1. Zr2BAs (Cmcm): AM05 electronic density of states near the Fermi level (within about 0.2 eV) 0.400 states/eV per atom
2. monoclinic AuCuNiSr (Pm, #6), (100) plane strained biaxially by +1%: DFT (LDA) electronic density of states near the Fermi level (within about 0.2 eV) 0.481 states/eV per atom, energy difference ΔE with respect to the unstrained lattice 1.577 meV atom⁻¹, average in-plane stress (tensile positive) 1.215 GPa